* the aqueous cleavage of the Si-O bond of Si(OH)2F-OSiH3 (a cluster model of SiO2) by F⁻, 3 further explicit waters, etchant at 1 mol/L, associative path: LC-ωPBE-D3(BJ)/SMD//B3LYP-D4 (remark: this method missed its lab check) complexation free energy at 25 °C (reactant complex minus separated reactants) 14.9 kJ mol⁻¹, ΔG of TS1 for Si-F bond formation at 25 °C with respect to the separate reactants 31.6 kJ mol⁻¹, ΔG of the adduct intermediate with respect to the separate reactants at 25 °C 6.7 kJ mol⁻¹, Gibbs energy of the Si–O cleavage transition state (TS2) at 25 °C measured from the reactants at infinite separation 72.5 kJ mol⁻¹, free energy of the product complex with respect to the isolated reactants at 25 °C 17.9 kJ mol⁻¹
* wurtzite BeO (P63mc), H on O's site: r2SCAN (remark: may be far off, from a poor partition) Bader charge of the H atom in charge state +1 -0.83 e, Bader charge of the H atom in charge state -1 -1.05 e
* amorphous In-Ga-Zn-O (In:Ga:Zn = 5:1:3), O atom (neighbours Zn at 1.88 Å (which has 3 O), Zn at 2.05 Å (5 O), In at 2.07 Å (4 O); H at 2.26 Å; 2.26 Å from the defect) at an O vacancy holding one H (charge -1; as H on metal; the missing O was bonded to 1 Ga and 2 Zn; nearest metals In at 1.6 Å, In at 1.8 Å, Zn at 1.9 Å, Zn at 3.5 Å and In at 3.6 Å): LAK ΔSCF on r²SCAN geometries (remark: not checked against measurements; a learned potential made the glass; it may ionize in a larger cell; metals trap two of the electrons, and in HSE06 such forms are almost never as stable as charge +1; without the cell's charged background, about 0.2 eV higher per unit of positive charge) O 1s chemical shift in binding energy, referenced to the average of all O sites in the defect-free film -1.54 eV
* bare Ge(100), with buckled dimers (p(2×2)), reacted Si2H6 (split into 2 × SiH3 (on Ge)), coverage 0.78 per nm²: r²SCAN on r²SCAN+rVV10 geometries (remark: other products may be lower) E_vac(with adsorbate) − E_vac(without adsorbate) -0.06 eV